Calculated properties

gas-phase dissociation AlMe2(OH)⁻ → AlMe2⁻ + OH by ωB97M-V//ωB97X-D3(BJ) (remark: not checked against measurements; the ion is at best metastable) -> reaction energy for dissociation at 0 K 4.52 eV
gas-phase dissociation Ta(NtBu)(NEtMe)⁻ → Ta(NEtMe) + NtBu⁻ by ωB97M-V//ωB97X-D3(BJ) (remark: not checked against measurements) -> reaction energy for dissociation at 0 K 6.22 eV
gas-phase dissociation SiF(NMe2)⁺ → SiF + NMe2⁺ by ωB97M-V//ωB97X-D3(BJ) (remark: not checked against measurements; a ground state's spin is unsure; the ion is taken intact, though it has a lower isomer) -> reaction energy for dissociation at 0 K 4.08 eV
the gas-phase dissociation WSCl⁻ → WCl⁻ + S by ωB97M-V//ωB97X-D3(BJ) (remark: not checked against measurements; a ground state's spin is unsure) -> reaction energy for dissociation at 0 K 6.02 eV
the gas-phase dissociation MoOCl(NEt2)⁺ → MoCl(NEt2)⁺ (rearranged) + O by ωB97M-V//ωB97X-D3(BJ) (remark: not checked against measurements) -> reaction energy for dissociation at 0 K 5.70 eV
gas-phase dissociation YCl2(OMe)⁻ → YCl(OMe) + Cl⁻ by ωB97M-V//ωB97X-D3(BJ) (remark: not checked against measurements) -> reaction energy for dissociation at 0 K 2.77 eV
dissociation of gaseous SbCl2I⁺ into SbClI and Cl⁺ by ωB97M-V//ωB97X-D3(BJ) (remark: not checked against measurements) -> reaction energy for dissociation at 0 K 6.67 eV
gas-phase dissociation GaMe2(hfac)⁻ → GaMe2⁻ + hfac, hfac: hexafluoroacetylacetonato by ωB97M-V//ωB97X-D3(BJ) (remark: not checked against measurements) -> reaction energy for dissociation at 0 K 5.84 eV
gas-phase dissociation GeH2(iBu)⁺ → GeH(iBu) + H⁺ by ωB97M-V//ωB97X-D3(BJ) (remark: not checked against measurements) -> reaction energy for dissociation at 0 K 8.93 eV
dissociation of NbH5⁻ into NbH4 and H⁻ in the gas phase by ωB97M-V//ωB97X-D3(BJ) (remark: not checked against measurements) -> reaction energy for dissociation at 0 K 3.30 eV
gas-phase dissociation CrO2HEt⁺ (rearranged) → CrO2H + C2H5⁺ by ωB97M-V//ωB97X-D3(BJ) (remark: not checked against measurements; unsure, as CCSD(T) disagrees; the double hybrid and the other functionals disagree) -> reaction energy for dissociation at 0 K 3.48 eV
gas-phase dissociation HfCp(NMe2)2⁻ → HfCp(NMe2) + NMe2⁻ by ωB97M-V//ωB97X-D3(BJ) (remark: not checked against measurements; spin-contaminated; more diffuse functions might bind the anion more; the ion is at best metastable) -> reaction energy for dissociation at 0 K 3.39 eV